According to DFT-r2SCAN, Ba2Zn4InGe3 [P-4m2] has a bare Drude plasma energy of 4.09 eV, a minimum Drude plasma frequency over polarization directions of 1.39 eV, a ħω of the lowest plasmon of 11.79 eV, an opaque-surface solar absorptance α_sol of 45 %, a T_vis of a 10 nm film of 23 % and a hyperbolic bandwidth of 0.00 eV.